Compound  Space group  System  Method  Remark  Result
(112) D022 VPt3 surface  -  top layer VPt3, then VPt3  r2SCAN meta-GGA  -  local magnetic moment of the topmost V atoms 1.76 Bohr magnetons
chalcopyrite AgAlSe2  I-42d, No. 122  Se self-interstitial  r2SCAN with HSE06 band edges  further charges may be stable  ZPL energy for electron capture by the +1 charge state 1.84 eV; reorganization energy for electron capture by the q = +1 defect 0.16 eV; mean phonon energy ħω for electron capture at q = +1 32 meV; lower bound on the Huang–Rhys factor S for electron capture in charge state +1 5.2; classical nonradiative multiphonon (NMP) barrier for electron capture in charge state +1 4.28 eV; Eem (radiative e⁻ capture, initial charge +1) 1.67 eV
orthorhombic ZnPt3O6  Cmmm, No. 65  Pt vacancy, Wyckoff site 2b, x = 0.5, y = 0, z = 0  r2SCAN with HSE06 band edges  further charges may be stable  trap level Et − Ev (0/-1) 0.05 eV; trap depth Ec − Et (0/-1) 1.18 eV; trap level Et − Ev (-1/-2) 0.19 eV; trap depth Ec − Et (-1/-2) 1.04 eV
(100) tetragonal Mg2AgSn surface  P4/mmm, No. 123  top layer a half layer of Mg, then AgSn  r2SCAN meta-GGA  -  workfunction 3.67 eV
(0001) Nb2SnC MAX phase surface  -  top layer Sn, then Nb  r2SCAN meta-GGA  -  workfunction 5.01 eV
zircon-type ZrSiO4  -  defect pair of the Si vacancy and H in an interstitial position  HSE06 hybrid DFT  the host may rearrange around v_Si–H_i(0)  metastable trap level Et − Ev (0/-1) 2.96 eV; metastable trap depth Ec − Et (0/-1) 3.50 eV
DyCuSi  P63/mmc  (0001) surface, ending in half a plane of Dy over CuSi  r2SCAN meta-GGA  -  isotropic part of the surface stress tensor (positive for tension) 0.2 N/m
(010) triclinic C24H24Cl6Cu2N4O8 surface  P-1, No. 2  top layer 2 N (out of N2Cl), then a half layer of H, C2H (out of C3OH), H, C, C, H (out of HCl), C, C (out of CH), 2 H (out of CH2), CH, C (out of CH), CH (out of CH2) and CH, from the bulk band edges  HSE06 hybrid DFT  -  CBM depth below vacuum 3.15 eV
(100) tetragonal Nb2VO6 surface  P42/mnm, No. 136  top layer 3 O, then Nb2V  r2SCAN meta-GGA  -  workfunction 5.09 eV
low quartz (SiO2)  -  defect pair of substitutional Ga on the Si site and substitutional S on the O site  PBE0  Ga_Si–S_O(+3) has rearranged away from the named sites; Ga_Si–S_O(+3) may not be converged  trap level Et − Ev (+3/+2) 1.09 eV
Cu2CdGeTeSe3  I-42m, No. 121  random solid solution  r2SCAN+rVV10  -  E_mix 10.7 meV per atom; mixing enthalpy interaction parameter 0.115 eV per shared site; volumetric mass density 5.84 g/cm3; relative excess volume V^E/V_Vegard 0.0 %
LaInO3  P63/mmc  (11-20) surface, ending in LaInO3 over LaInO3  r2SCAN meta-GGA  -  Δz of surface La (positive away from the slab center) -0.07 Å; Δz of surface In (positive away from the slab center) -0.32 Å
(001) orthorhombic SrSmCuS3 surface  Pnma, No. 62  top layer a half layer of Sr, then S, from the bulk band edges  HSE06 hybrid DFT  4f levels left out  CBM depth below vacuum 0.93 eV
alpha-Al2O3  R-3c  Zn on Al's site next to a vacancy of Al  HSE06 hybrid DFT  Zn_Al–v_Al(0) can rearrange into a lower defect; Zn_Al–v_Al can rearrange into a lower defect; the host may rearrange around v_Al(+1); v_Al can rearrange into a lower defect  complex binding energy (energy released on pairing) for Zn_{Al}^-1 + V_{Al}^+1 -> (Zn_{Al}–V_{Al})^0 0.62 eV
β-PbO  -  substitutional C on the O site, in the growth environment that most promotes this defect  r2SCAN+rVV10 with HSE06 band edges  -  midgap formation energy 3.12 eV
bixbyite In2O3  Ia-3  Mg on In's site next to interstitial F  HSE06 hybrid DFT  Mg_In–F_i(0) can rearrange into a lower defect; Mg_In–F_i can rearrange into a lower defect; shallow levels aren't counted  most positive stable net charge 0 e
monoclinic Cu5Ag2  C2/m, No. 12  -  r2SCAN meta-GGA  -  formation energy 0.09 eV/atom
(10-11) rhombohedral CaFe2O(BO3)2 surface  R32, No. 155  top layer a half layer of CaO2, then OB, Fe, O, O, O, Fe, OB and CaO2, from the bulk band edges  HSE06 hybrid DFT  -  ionization energy 6.69 eV
(010) triclinic C26H28CdN4O8 surface  P-1, No. 2  top layer H, then a half layer of H, CH, C2ON, CH (out of CH2), H (out of CH2), C, C, C, C, H, a half layer of H, CN and H, from the bulk band edges  r2SCAN+rVV10  -  ionization energy 4.60 eV
TixCr1−xRh3 (x = 0.25)  Pm-3m, No. 221  random solid solution  r2SCAN meta-GGA  -  cell volume per atom 13.7 Å^3/atom
GeSb2Te4  R3m  Sn on Sb's site, site 3a at 0 0 0.48, in the growth that favours it most  r2SCAN+rVV10 with HSE06 band edges  Its formation energy is below zero at every Fermi level, so either the crystal takes up this defect in bulk, or a competing phase that would limit it isn't listed  midgap formation energy -0.32 eV
(10-11) huntite-type TbFe3(BO3)4 surface  -  top layer O, then O and B, from the bulk band edges  r2SCAN+U  4f levels left out  ionization energy 7.28 eV
Sc8CoCu2  C2/m  (001) surface, ending in Sc over Sc and Cu  r2SCAN meta-GGA  -  surface energy per unit area 1.56 J m⁻²
LiCuVO4  Imma  (123) surface, ending in O over half a plane of Li, V, 2 O, O, O, LiCu2 and O  r2SCAN meta-GGA  -  local magnetic moment of the topmost Cu atoms 0.60 Bohr magnetons
tetragonal CuAuSn  I4/mmm, No. 139  neutral Sn vacancy, Sn-rich  r2SCAN meta-GGA  ends as Au on Sn's site beside a vacancy of Au  formation energy 1.09 eV
(110) orthorhombic Pd4Si surface  Cmmm, No. 65  top layer Pd, then Pd and Si  r2SCAN meta-GGA  -  isotropic part of the surface stress tensor (positive for tension) 1.3 N/m
tetragonal GeSiS4  I-4, No. 82  Ge vacancy, in the growth environment that most promotes this defect  r2SCAN with HSE06 band edges  further charges may be stable  formation energy (charge +2, Fermi level at VBM) 0.22 eV; formation energy (charge +1, Fermi level at VBM) 1.30 eV; formation energy (charge 0, Fermi level at VBM) 2.29 eV; formation energy (charge -1, Fermi level at VBM) 4.82 eV; formation energy (charge -2, Fermi level at VBM) 7.31 eV; formation energy (charge -4, Fermi level at VBM) 14.49 eV
NiCu  P63/mmc  (10-10) surface, ending in Ni over 2 Cu  r2SCAN meta-GGA  -  Δz of surface Ni (positive away from the slab center) -0.20 Å
tetragonal CuMg2GaSe4  I-42m, No. 121  substitutional Si on the Ga site, in the growth environment that most promotes this defect  r2SCAN with HSE06 band edges  further charges may be stable  midgap formation energy 0.61 eV
(010) orthorhombic Sr(VO)2(PO4)2 surface  Fdd2, No. 43  top layer V, then 2 O  r2SCAN+U  -  local magnetic moment of the topmost V atoms 0.71 Bohr magnetons
tetragonal HgZnSe2  I-42d, No. 122  Hg vacancy  r2SCAN+rVV10 with HSE06 band edges  -  number of unpaired electrons (q = +2) 0.00; number of unpaired electrons (q = 0) 0.00; number of unpaired electrons (q = -1) 1; number of unpaired electrons (q = -2) 0.00
zinc-blende GaAs  -  vacancy-mediated Zn diffusion on the Ga sublattice, q=-4  RPA+ on HSE06's orbitals  The guest and the vacancy have formal charges of one sign, so they may repel, and be kept together only by the definition; this method missed its lab check  ΔEm for three-dimensional migration 2.04 eV